First-principles data

the gas-phase protolysis SiHCl3 + HCOOH → SiCl3OCHO + H2 by ωB97M-V//ωB97X-D3(BJ) → ratio of the Eckart tunneling-corrected to the uncorrected rate constant for the highest TS at 100 °C 1.5, ratio of the Eckart tunneling-corrected to the uncorrected rate constant for the highest TS at 200 °C 1.3, ratio of the Eckart tunneling-corrected to the uncorrected rate constant for the highest TS at 300 °C 1.2, ratio of the Eckart tunneling-corrected to the uncorrected rate constant for the highest TS at 400 °C 1.1